Computed values

With the study of a defect (r²SCAN+rVV10, against HSE06's band edges), we obtain for interstitial Mg in SnGeTe2 (Pm) an energy of formation of the defect with the Fermi energy at the gap centre, in the growth limit that favours it of 2.02 eV and a midgap interstitial formation energy E_form relative to the elemental phase of 0.10 eV.